Crystal	Symmetry	Case	Method	Remark	Result
O_i near the SiO2/Si(001) interface at a biaxial strain of ε = −1.5%	-	0.1 Å deep on the Si side of interface 1, 2 Si bonds for q = 0, 2 Si bonds for q = -2, EF = E_VBM(Si), μ from O2 molecules	HISS	one site in one model; its rebonding leaves an atom further out short of a bond; not checked against measurements	formation energy (charge -1) -0.14 eV; formation energy (charge -2) 1.18 eV
aqueous [Ru(C6H18N4)(H2O)2]³⁺	-	octahedral, doublet, ligand bound by 4 amine N; ligand, in any protonation state: triethylenetetramine	ωB97M-V/SMD//B3LYP-D4 with no outer waters	-	lowest Wiberg bond order from Ru to the ligand's amine N 0.41; highest Wiberg bond order from Ru to the ligand's amine N 0.50; Wiberg bond order from Ru to water 0.30
O interstitial near the amorphous HfO2/amorphous InGa3Zn2O8 interface	-	2.5 Å into the amorphous HfO2 from interface 1, bonded to 2 Hf + 1 O at charge +2, bonded to 3 Hf + 1 Zn at charge -2, Fermi level at the VBM of amorphous InGa3Zn2O8, against O2 molecules	HSE06 hybrid DFT	one site in one model; its depth differs with its charge; not checked against measurements	formation energy (charge +2) -1.61 eV
elementary step SiHCl3* → SiHCl2* + Cl* on CoSi2(111) (Si termination) with 1,4-diisopropyl-1,4-diazabutadiene pre-adsorbed at 0.7 per nm²	-	1.49 nm² cell, iPr-dad: 1,4-diisopropyl-1,4-diazabutadiene	harmonic transition-state theory on RPBE//rev-vdW-DF2	the reactant is unbound in this method, so this means little	log10 of the forward rate constant in s⁻¹ (200 °C) 0.2; log10 of the forward rate constant in s⁻¹ (300 °C) 2.2; log10 of the forward rate constant in s⁻¹ (400 °C) 3.6
N2H4/aminated m-HfO2(001) (3.8 μ-NH2 and 3.8 μ-OH per nm²)	-	non-dissociative adsorption, θ = 0.95 nm⁻²	HSE06-D3//r²SCAN+rVV10	not checked against measurements; the surface is metastable, as it has a lower form	adsorption energy (negative if bound) -1.14 eV
initially bare Al(100), after adsorbing 9.4 I per nm²	-	removal of one surface atom as AlI(g), 1.27 nm² cell	r²SCAN+rVV10	not checked against measurements; a rebuilt layer, which a real surface needn't reach; an upper bound	removal energy (at the easiest site found, with any ligands taken from the surface) 2.32 eV
zinc-blende GeSi	F-43m	Ca on Ge's site	DD-RSH-CAM	not converged with the cell's size; a charge may not be stable	transition level above valence band (+1/0) 0.12 eV; transition level below conduction band (+1/0) 0.89 eV
NbC	Fm-3m	Sn diffusion via vacancies, replacing niobium, with a niobium-site vacancy as its partner	RPBE on r²SCAN geometries	not checked against measurements; the ideal crystal is unstable in this method	solute-vacancy binding energy (positive if they attract) 0.02 eV
(111)-oriented germanium in which every top surface atom carries one H atom	-	etch step (*Ge)GeF3 + H2O(g) → *GeH + GeF3(OH)(g) (H2O breaking the last Ge-Ge back bond; once the site has reacted with 2 HF), lateral cell size: 1.25 nm²	transition-state theory on r²SCAN+rVV10	this method missed its lab check on barriers	log10 of the rate of crossing the barrier in s⁻¹ (from the gas at 1 Torr, per free site, 25 °C) -23.0; log10 of the rate of crossing the barrier in s⁻¹ (from the gas at 1 Torr, per free site, 250 °C) -11.6; log10 of the rate of crossing the barrier in s⁻¹ (from the gas at 1 Torr, per free site, 600 °C) -5.3; log10 of the rate constant of crossing the barrier in s⁻¹ (from the adsorbed state, 25 °C) -18.8; log10 of the rate constant of crossing the barrier in s⁻¹ (from the adsorbed state, 250 °C) -5.6; log10 of the rate constant of crossing the barrier in s⁻¹ (from the adsorbed state, 600 °C) 1.5
Si self-diffusion along the Σ19 (331)[1-10] symmetric tilt grain boundary in diamond-cubic Si	-	charge 0	HSE06 hybrid DFT	not checked against measurements; not relaxed in its magnetic state	activation energy in the easiest direction minus the bulk's -1.31 eV
cubic diamond (C)	-	point defect Ni_C, [defect] = 1×10²⁰ cm⁻³, q = +2, ignoring scattering from mobile carriers	r²SCAN + T-matrix and Boltzmann transport	this method missed its lab check on dopants that give free carriers	lattice thermal conductivity at 300 K (free paths limited by boundaries to 20 nm) 63.2 W/(m K); lattice thermal conductivity at 300 K (free paths limited by boundaries to 100 nm) 173 W/(m K); lattice thermal conductivity at 300 K (free paths limited by boundaries to 1000 nm) 341 W/(m K)
zincblende AlAs	-	C_As-H_i, charge -2, C2v symmetry, local vibrational mode: the 4th highest of 14	r2SCAN meta-GGA	-	share of the mode's kinetic energy (on the defect's C) 0.81; share of the mode's kinetic energy (on an Al 1.79 Å from the defect's H, the higher in share of 2 such) 0.05; share of the mode's kinetic energy (on an Al 1.79 Å from the defect's H, the lower in share of 2 such) 0.05; share of the mode's kinetic energy (on an Al 1.98 Å from the defect's C, the higher in share of 2 such) 0.04; share of the mode's kinetic energy (on an Al 1.98 Å from the defect's C, the lower in share of 2 such) 0.03; angle of the motion from a ⟨100⟩ direction (for the defect's C) 1 degrees
an O vacancy with added SH near the interface of amorphous Al2O3 on amorphous InGaZnO4	-	0.2 Å into the amorphous InGaZnO4 from interface 1	HISS	one site in one model; a metastable level in HSE06; the passivant doesn't stay bonded at the defect; an unsure charge correction; its depth differs with its charge; the same calculation in HSE06 missed its lab check	transition level above valence band of amorphous InGaZnO4 (+4/+3) 1.82 eV
amorphous In-Ga oxide (In:Ga = 2:1)	-	In atom (bonded to 5 O and 1 H; to 6 O without the defect; 2.02 Å from the defect) at an O vacancy holding one H (charge +1; as H on metal; the missing O was bonded to 2 In and 2 Ga; nearest metals Ga at 2.0 Å, In at 2.0 Å, In at 2.2 Å, Ga at 2.5 Å and Ga at 3.7 Å)	HSE06 on r²SCAN geometries	such values missed their lab check, which had only other elements; a learned potential made the glass	quadrupole coupling C_Q of ¹¹⁵In -121 MHz
free-standing (100) slab of polar orthorhombic (Pca21) ZrO2 with 6 cation layers	-	Ps ∥ c, 1×2 supercell, clean faces, 1 Sn-for-Zr substitution(s) per 51 Å², located in the surface cation layer	one-shot HSE06 on r²SCAN+rVV10 orbitals and geometries	not checked against measurements; the doped film is only metastable	solution energy (taking up rutile SnO2 and giving off monoclinic ZrO2) -0.028 eV per Sn
OsSi	Pm-3m	N_i-V_Si	RPBE + defect scattering theory	not checked against measurements; spin-orbit coupling would change it	residual resistivity in the dilute limit 15.5 μΩ cm per at.%
gas-phase dissociative ionization e⁻ + Nb(tBu)Cl4 → Nb(tBu)Cl3⁺ + Cl + 2 e⁻	-	-	ωB97M-V//ωB97X-D3(BJ)	not checked against measurements	thermochemical threshold energy at 0 K 9.97 eV
bimolecular gas-phase insertion step SiF2 + RuF5 → Ru(SiF3)F4	-	-	ωB97X-D3(BJ)	a species has a lower, rearranged form	Ru-F distance (broken bond, in the product) 3.23 Å; Ru-F Mayer bond order (broken bond, in the product) 0.00; Ru-Si distance (new bond in the product) 2.39 Å; Ru-Si Mayer bond order (new bond in the product) 0.87; Si-F distance (new bond in the product) 1.56 Å; Si-F Mayer bond order (new bond in the product) 1.25
cubic In2O3	-	point defect As_O, charge state +3, off-site As (interstitial–vacancy-like), free-carrier scattering neglected, defect concentration 1×10²⁰ cm⁻³	HSE06 (partly with r²SCAN force constants) + T-matrix and Boltzmann transport	the same calculation in r2SCAN missed its lab check on dopants that give free carriers; the defect's scattering is probably a little low	lattice thermal conductivity at 300 K (with only the defect's force-constant change) 7.37 W/(m K)
NH3* → NH2* + H* on Ir(211) at a MeCp precoverage of 1.6 nm⁻²	-	periodic surface cell of 1.82 square nanometres	rev-vdW-DF2	this method missed its lab check on clean surfaces' barriers	activation barrier from the adsorbed reactant 0.94 eV; reverse activation barrier from the separately adsorbed products 1.64 eV
Ta(CH3)3Cl2(ads) → Ta(CH3)3Cl(ads) + Cl(ads) on TaSi2(10-12) (Si termination, H precoverage 13.8 nm⁻²)	-	periodic surface cell of 1.53 square nanometres	harmonic transition-state theory on r²SCAN+rVV10//rev-vdW-DF2	the same calculation in rev-vdW-DF2 missed its lab check on clean surfaces' barriers; the surface itself rearranges; may be too fast, as any rise to the separated fragments isn't counted	log10 of the forward rate constant in s⁻¹ (200 °C) 1.2; log10 of the forward rate constant in s⁻¹ (300 °C) 3.0; log10 of the forward rate constant in s⁻¹ (400 °C) 4.3; log10 of the reaction probability per collision from the gas (300 °C, if the layer doesn't block it) -9.5
amorphous In-Ga-Zn oxide (In:Ga:Zn = 2:1:3)	-	O atom (neighbours Zn at 2.00 Å (which has 4 O), In at 2.12 Å (5 O), In at 2.20 Å (4 O), Zn at 2.27 Å (5 O); 2.88 Å from the defect) at an O vacancy (charge 0; the missing O was bonded to 3 In and 1 Zn; nearest metals Zn at 1.9 Å, In at 1.9 Å, In at 2.1 Å, In at 2.3 Å and Ga at 3.3 Å)	HSE06 ΔSCF on r²SCAN geometries	not checked against measurements; a learned potential made the glass	core-level O 1s binding-energy shift (relative to its element's mean in the defect-free film) -0.78 eV
initially clean α-MoO3(010) surface after adsorption of 10.8 HF molecules per nm²	-	reaction HF(g) → HF(surface, split or whole), in-plane supercell area: 1.29 nm2	r²SCAN+rVV10	not checked against measurements; a rebuilt layer, which a real surface needn't reach; the slab may be too thin	mean reaction energy (from zero up to this coverage) -0.58 eV; mean reaction energy (from 7.0 per nm² up to this coverage) -0.55 eV
indium zinc oxide (amorphous, 5 In per 1 Zn)	-	In atom (with a share of the trapped electrons; neighbours O at 2.07, 2.15, 2.23 and 2.28 Å; nearest metal In at 2.83 Å; 3.31 Å from the defect) at interstitial H (charge -1; as a hydroxyl; nearest metals In at 2.6 Å, In at 3.0 Å, In at 3.0 Å, In at 3.3 Å and In at 3.3 Å)	r2SCAN meta-GGA	such values missed their lab check, which had only other elements; a learned potential made the glass; the structure isn't a minimum in HSE06; it may ionize in a larger cell; metals trap two of the electrons, and in HSE06 such forms are almost never as stable as charge +1; includes a lasting rearrangement of the glass; the sign means little, as η is near 1	quadrupole coupling C_Q of ¹¹⁵In -307 MHz; field-gradient asymmetry η 0.84